DFT results

r2SCAN with HSE06 band edges predicts that an interstitial Cl atom (Clᵢ) in bixbyite In₂O₃ (remark: further charges may be stable) has a 0–0 transition energy for hole capture starting from charge state -1 of 1.81 eV, a structural relaxation energy after a defect of charge -1 captures a hole of 0.70 eV, a mean phonon energy ħω for hole capture at q = -1 of 30 meV, a lower bound to the Huang-Rhys S factor for hole capture at a centre in charge state -1 of 23.0, a classical hole capture barrier from the configuration coordinate diagram (initial charge -1) of 0.44 eV and a peak emission energy Eem for hole capture at charge -1 (if radiative) of 1.11 eV. r²SCAN predicts that the (1 1 4) facet of tetragonal Ta₆MoPt (I4/mmm) (outermost layer Ta₆MoPt, subsurface Ta₆MoPt) has a shift of the outer Mo atoms toward the vacuum, relative to the slab midplane of -0.15 Å and a shift of the outer Pt atoms toward the vacuum, relative to the slab midplane of -0.18 Å. HSE06 gives Be on Al's site in alpha-Al2O3 (R-3c) a photoluminescence linewidth at room temperature for recombination of a conduction-band electron with the defect in charge state 0 of 0.83 eV. HSE06 gives a pair made of a vacancy on the Ge sublattice and an interstitial O atom (V_Ge–Oᵢ) in zinc-blende SiGe (alloy with ordered site occupancy) (remark: v_Ge–O_i(-2) can rearrange into a lower defect; the host may rearrange around v_Ge–O_i(-2); v_Ge–O_i can rearrange into a lower defect; v_Ge(-2) can rearrange into a lower defect) an E_bind (positive = bound) for V_Ge′′ + Oᵢ× → (V_Ge-Oᵢ)′′ of 2.48 eV.